Calculated properties

diamond cubic Si, defect pair of Sb at a substitutional site and H at an interstitial site (Sb_Si–H_i), in its lowest form at each charge / DD-r2SCAN / lowest principal elastic dipole moment at charge 0 (positive sign: defect expands the lattice) 7.8 eV / middle principal value of the elastic dipole tensor Pij at q = 0 (positive = expands the crystal) 7.8 eV / largest eigenvalue of the defect force-dipole tensor at charge 0 (positive when the defect expands the lattice) 9.3 eV
cubic diamond (C), defect pair of Si at a substitutional site and the vacancy (Si_C–V_C), in its lowest form at each charge / HSE06 / lowest principal elastic dipole moment at charge 0 (positive sign: defect expands the lattice) -18.7 eV / middle principal value of the elastic dipole tensor Pij at q = 0 (positive = expands the crystal) 23.3 eV / largest eigenvalue of the defect force-dipole tensor at charge 0 (positive when the defect expands the lattice) 23.3 eV